| crystal | case | theory | remark | result |
|---|---|---|---|---|
| IrF adsorbed on the Ir(111) surface precovered with 3.9 × 10^14 CO/cm² | lateral cell area: 1.03 nm² | rev-vdW-DF2 | this method missed its lab check on clean surfaces | formation energy relative to Ir(s), HF(g) and H2(g) 1.10 eV; E_ads − E_ads(clean surface), positive if weaker 0.40 eV |
| HfCp2Me2 adsorbed on amorphous SiO2 with 4.1 OH per nm² | not dissociated, surface concentration 0.69E14 cm-2 | RPBE-D3//r2SCAN+rVV10 | the same calculation in r2SCAN+rVV10 missed its lab check; one small patch, and a learned potential made the glass; the surface is metastable, as it has a lower form | adsorption energy (negative if bound) -1.12 eV |
| amorphous InGaZnO4 with 6.9 OH per nm² | surface Ga atom (bonded to 3 O, and to O of the adsorbate; 1.3 Å below the adsorbate-free surface's top heavy atom) beside intact adsorbed CO2, coverage 0.86 per nm² | r2SCAN on r2SCAN+rVV10 geometries | one small patch, and a learned potential made the glass; the surface is metastable, as it has a lower form; at best metastable, as a reacted form is lower; a bond of the surface opens | Bader effective charge of gallium in the ground state 1.91 e; atoms-in-molecules (AIM) charge on Ga with the core vacancy present and its charge counted 2.31 e |
| COS adsorbed on hydroxylated α-Al2O3(0001), with 15.3 bridging OH per nm² | coverage 0.73 per nm², intact | r2SCAN+rVV10 | - | q_ads (Bader, net) 0.01 e; change in vacuum level on adsorption -0.04 eV |
| 2H-phase WS2 (P63/mmc) with 6.25% substitution of Cl for S (dopant density 2.3×10²¹ cm⁻³) | layered crystal in bulk form, neutral dopant superlattice, r2SCAN+rVV10 cell parameters of the undoped host, SOC excluded | r2SCAN on r2SCAN+rVV10 geometries | the same calculation in HSE06 missed its lab check | calculated band gap change of the undoped host at the same electron concentration in a jellium background -0.011 eV |
| gas-phase dissociation HfCp2(OMe)⁺ → HfCp(OMe) + Cp⁺ | - | ωB97M-V//ωB97X-D3(BJ) | not checked against measurements; spin-contaminated | energy change on dissociation at 0 K 7.25 eV |
| non-crystalline Si3N4 with 4.3 surface NH2 and 4.3 surface NH per square nanometer | tetrakis(tert-butoxo)hafnium adsorbed on a full inhibitor layer of acetic acid (bound by AcOH + NH2* → C2H3O2* + NH3; 4.3 per nm²), slab cell with a surface area of 1.16 nm² | optB88-vdW//r2SCAN+rVV10 | not checked against measurements; crowded by its periodic images; one patch of a glass that a learned potential made; the slab has a lower form | adsorption energy for molecular (undissociated) adsorption, negative if favorable -1.34 eV |
| decomposition of chemisorbed or physisorbed Al(CH3)2F to surface-bound Al(CH3)2 and F on Al/Ni-terminated NiAl(110) | - | harmonic transition-state theory on rev-vdW-DF2 | this method missed its lab check on barriers | log₁₀ of the forward rate constant kf (s⁻¹) at 200 °C 7.9; log₁₀ of the forward rate constant kf (s⁻¹) at 300 °C 8.9; log₁₀ of the forward rate constant kf (s⁻¹) at 400 °C 9.6; 300 °C reverse rate constant per site at unit coverages, log10(k/s⁻¹) 12.6; base-10 logarithm of the reactive sticking coefficient at 300 °C 0.0 |
| gas-phase SiH3(NiPr2) fragmenting into SiH2(NiPr2) and atomic hydrogen | - | PBE0-D3(BJ)//ωB97X-D3(BJ) | not checked against measurements | bond dissociation energy (BDE) at 0 K 3.55 eV |
| gas-phase reaction Zr(GeH3)Cl3 → ZrCl3 + GeH3 | - | a collision-limit estimate on CCSD(T)//PBE0-D3(BJ) | not checked against measurements | upper-limit estimate of log10(k∞ / s⁻¹) at T = 200 °C -7.4; upper-limit estimate of log10(k∞ / s⁻¹) at T = 300 °C -3.0; upper-limit estimate of log10(k∞ / s⁻¹) at T = 400 °C 0.1 |
| substitutional La_Zr defect at the (100) 180° domain wall of Pca2_1 ZrO2 | with the tetragonal pattern reversed and the polar layers in register, charge -1, defect at (0, 0, 0) of the non-polar parent's cell, one defect per 51 Å² of wall, wall moving with oxygen crossing the cation plane | r2SCAN+rVV10 | not checked against measurements; uncorrected for its images' field, which can attract the wall | energy barrier for the domain wall to step through the defect in the easier direction 0.012 eV; migration barrier for the domain-wall step through the defect, harder direction 0.256 eV; overall barrier to wall passage through the defect, lower-barrier direction 0.447 eV; overall barrier to wall passage through the defect, higher-barrier direction 0.507 eV |
| polar orthorhombic ZrO2 (space group 29) with cation-site Y at 6.25% and compensating O vacancies on 1.56% of the O sublattice | in-plane lattice fixed to the polar phase's (001) plane at -3% biaxial strain, most stable orientation of this phase, one Zr30Y2O63 special quasirandom structure | GGA-PBEsol | not checked against measurements | shortest lattice parameter of the pseudocubic cell 4.914 angstrom; middle pseudocubic lattice parameter 5.107 angstrom; max(apc, bpc, cpc) 5.330 angstrom |